Computed values

Crystal, Method, Remark, Hopping diffusion barrier in the easiest direction [eV]
W monomer on Cu(100) with a quarter of the first-layer atoms replaced by Al, GGA-PBEsol, "not checked against measurements; the adatom is metastable, as it's lower once it enters or rearranges the surface; functionals disagree on its spin; the added element's arrangement is assumed", 0.973